compound  space group  system  theory  remark  result
CuSbTe  No. 62  Zn_{Cu}, 1/8 substitution  r2SCAN meta-GGA  -  substitution energy E_sub 0.02 eV
Rb3AuI2  No. 139  H_{i}×, 30-atom host supercell  GGA-PBEsol  -  net μ_spin per cell 1 μB; largest local spin magnetic moment μ_spin 0.136 μB
Zn5Se2Te3  No. 44  -  GGA-PBEsol  -  formation energy per atom -0.49 eV per atom
Ca2PtGe2  No. 12  -  rMS-RPBEl  -  D(E) averaged from about 0.4 eV below to about 0.4 eV above EF 0.406 states/eV per atom
(100) SrMg2Ag4 surface  No. 139  14.3 Å thick  HSE06 hybrid DFT  -  work function φ 3.76 eV
In3GaAs4  No. 221  -  r2SCAN meta-GGA  -  bulk elastic modulus 75 GPa
Hf3Zr3AuSb2  P31m  As substituting for Sb, 1 in 6  GGA-PBEsol  -  substitution energy E_sub -0.54 eV
(110) LiCdBO3 surface  No. 2  4.4 Å thick  GAM  doubtful: it includes the strain energy of another functional's geometry  surface energy γ 0.78 J/m²